When CuHgCa₂P₂ (No. 187) is calculated with PBEsol+D3, the E_form is -0.63 eV per atom.

When TiBa₂OS₃ (No. 71) is calculated with MS-PBEl, the E_form is -2.14 eV per atom.

We ran DFT (PBEsol) on AlZnCsF₆ (No. 149) and found that its E_form is -3.02 eV per atom.

We ran DFT-LDA on Al₆GaP₆As (No. 160) (remark: doubtful: it includes the strain energy of another functional's geometry) and found that its E_form is -0.55 eV per atom.

When Mg3Hg4S5Se2 (R3m) is calculated with DFT-LDA (remark: doubtful: it includes the strain energy of another functional's geometry), the E_form is -0.70 eV per atom.

When Zn₆ZrSc (No. 187) is calculated with r2SCAN meta-GGA, the E_form is -0.33 eV per atom.

We ran DFT (PBEsol) on H₂CdO₂ (No. 8) and found that its E_form is -1.10 eV per atom. In the lab, H2CdO2 (phase not stated) shows a formation enthalpy of -133.26 kcal/mol (298 K, active form).

When GaAl₂Zn₃Y₃La₃ (No. 44) is calculated with TM (remark: doubtful: it includes the strain energy of another functional's geometry), the E_form is -0.38 eV per atom.

When GaCoGe (No. 216) is calculated with HSE06 hybrid DFT, the E_form is 0.03 eV per atom.

When InWTi₂ (No. 123) is calculated with MS2 (remark: doubtful: it includes the strain energy of another functional's geometry), the E_form is -0.21 eV per atom.

When MgCs₂GeCl₆ (No. 225) is calculated with PET-MAD-S 1.6 (machine-learned potential), the E_form is -1.88 eV per atom.

When ZnTeO₄ (No. 13) is calculated with HSE06 hybrid DFT, the E_form is -1.12 eV per atom.